compound	space group	theory	shear modulus G [GPa]	modulus of elasticity in tension [GPa]	Poisson's ratio	volumetric mass density [g/cm³]	inverse volume compressibility [GPa]	universal anisotropy index A^U	measured
SrIrCuAl₅	Imm2	r2SCAN	57.0	140	0.22	5.41	83.5	0.14	-
Zr2Ta3Ga4	P21/c	r2SCAN	95.9	240	0.25	10.5	161	0.05	-
Mg₆Sn₂N	Fm-3m	r2SCAN	32.9	83.2	0.26	3.85	58.7	0.39	-
Ba₂ScRhO₆	Fm-3m	r2SCAN	93.0	233	0.25	6.42	158	0.01	-
fergusonite neodymium niobate	-	r2SCAN	48.9	130	0.33	6.22	114	1.9	-
C₁₁H₂₀N₂O₄	P-1	r2SCAN+rVV10	8.3	20.9	0.26	1.50	14.7	0.42	-
PtP₂O₇ (platinum pyrophosphate)	P-1	r2SCAN	43.1	109	0.27	4.96	65.3	3.2	PtP2O7 (phase not stated): density = 4.85 g/cm³
Y₂NbPd₉	P4/mmm	r2SCAN	75.1	195	0.29	10.3	158	0.17	-
Ca₂Pt₃Cu	R-3m	r2SCAN	56.1	147	0.31	11.2	129	0.41	-
IrPdSb	P2₁/m	r2SCAN	50.4	136	0.35	13.2	141	0.80	-
Au₃GeP₇	P2₁/m	r2SCAN	48.2	124	0.29	7.14	96.8	0.88	-
InTaSe₂	P-6m2	r2SCAN	23.7	61.2	0.29	7.89	48.3	5.9	-